Simulation summary

CaCu2O2 (I4_1/amd), temperature: 600, bands: hse06, doping: 21
functional: Boltzmann transport at a constant relaxation time (r2SCAN's bands fitted to HSE06's, with spin-orbit coupling)
doping-optimized n-type power factor at 600 K for a 10 fs scattering time: 6.3 μW/(cm K²)
peak thermoelectric power factor (PF) for electrons along the most favorable axis at 600 K with a constant relaxation time of 10 fs: 7.4 μW/(cm K²)
n-type power factor anisotropy at 600 K (best-axis peak over worst-axis value at the same doping): 1.8
thermoelectric power for 10²¹ holes/cm³ at 600 K assuming a constant relaxation time: 204 μV K⁻¹
inertial (conductivity) effective mass at 10²¹ holes/cm³ and 600 K: 5.42 m0
complexity factor Nv*K* for p-type doping of 10²¹ carriers/cm³ at 600 K: 0.9

LaSb (P-6m2)
functional: Boltzmann transport at a constant relaxation time (r2SCAN's bands fitted to HSE06's, with spin-orbit coupling)
doping-optimized n-type power factor at 600 K for a 10 fs scattering time: 34.3 μW/(cm K²)
peak thermoelectric power factor (PF) for electrons along the most favorable axis at 600 K with a constant relaxation time of 10 fs: 56.0 μW/(cm K²)
thermopower of the undoped material at 600 K: 13 μV K⁻¹
conductivity effective mass at an electron concentration of 10²⁰ cm⁻³ and 600 K: 0.23 m0
constant-relaxation-time thermoelectric power for 10²⁰ electrons/cm³ at 600 K: -121 μV K⁻¹
hole conductivity effective mass m*c (p = 10²⁰ cm⁻³, T = 600 K): 0.16 m0

SrO2 (C2/c)
functional: Boltzmann transport at a constant relaxation time (r2SCAN's bands fitted to HSE06's, with spin-orbit coupling)
doping-optimized n-type power factor at 600 K for a 10 fs scattering time: 91.6 μW/(cm K²)
peak thermoelectric power factor (PF) for electrons along the most favorable axis at 600 K with a constant relaxation time of 10 fs: 214.0 μW/(cm K²)
power factor S²σ at optimal hole doping at 600 K for a relaxation time of 10 fs: 39.2 μW/(cm K²)
maximum p-type power factor along the best axis at 600 K (τ = 10 fs): 79.0 μW/(cm K²)
electron conductivity effective mass at n = 10²¹ cm⁻³ and 600 K: 1.17 m0
thermopower at 600 K for electron doping of 10²¹ cm⁻³ within the constant scattering time approximation: -195 μV K⁻¹

beta-Li3N, temperature: 600, bands: hse06, doping: 21
functional: Boltzmann transport at a constant relaxation time (r2SCAN's bands fitted to HSE06's, with spin-orbit coupling)
doping-optimized n-type power factor at 600 K for a 10 fs scattering time: 14.0 μW/(cm K²)
peak thermoelectric power factor (PF) for electrons along the most favorable axis at 600 K with a constant relaxation time of 10 fs: 18.1 μW/(cm K²)
n-type power factor anisotropy at 600 K (best-axis peak over worst-axis value at the same doping): 1.5
thermoelectric power for 10²¹ holes/cm³ at 600 K assuming a constant relaxation time: 144 μV K⁻¹
inertial (conductivity) effective mass at 10²¹ holes/cm³ and 600 K: 1.66 m0
complexity factor Nv*K* for p-type doping of 10²¹ carriers/cm³ at 600 K: 2.3